Computed values

When Mn on Si's site in β-Si3N4 (P63/m) (charge +1, spin 1, about Cs symmetry, nucleus: Si with 4 N at 1.72 to 1.75 Å, 2.95 Å from the atom with the most spin, mean of 2 alike) is calculated with HSE06 hybrid DFT (remark: the isotropic part lacks core polarization), the ²⁹Si Fermi contact term is -7.65 MHz and the anisotropic ²⁹Si hyperfine constant b (A∥ = a + 2b) is -1.07 MHz. We ran DD-PBE0 on HSE06 geometries on S on Si's site in diamond cubic Si (Fd-3m) (charge +1, spin 1/2, about C3v symmetry, nucleus: Si with 4 Si at 2.35 to 2.37 Å, 3.77 Å from the atom with the most spin, mean of 6 alike) (remark: the isotropic part lacks core polarization) and found that its ²⁹Si Fermi contact term is -10.6 MHz and its anisotropic ²⁹Si hyperfine constant b (A∥ = a + 2b) is -0.65 MHz. We ran PBEsol on HSE06 geometries on the oxygen vacancy in alpha-quartz SiO₂ (P3₂21, no. 154) (charge -1, spin 1/2, about C1 symmetry, nucleus: Si with 3 O at 1.67 to 1.70 Å and 1 Si at 2.43 Å, with the most spin) (remark: a lower, rearranged state exists; the isotropic part lacks core polarization) and found that its ²⁹Si Fermi contact term is -613 MHz and its anisotropic ²⁹Si hyperfine constant b (A∥ = a + 2b) is -27.7 MHz. We ran r2SCAN on HSE06 geometries on the carbon vacancy in beta-SiC (3C polytype, charge +1, spin 1/2, about Cs symmetry, nucleus: Si with 3 C at 1.86 to 1.90 Å, 3.22 Å from the atom with the most spin, mean of 2 alike) (remark: the isotropic part lacks core polarization) and found that its ²⁹Si Fermi contact term is -137 MHz and its anisotropic ²⁹Si hyperfine constant b (A∥ = a + 2b) is -17.3 MHz.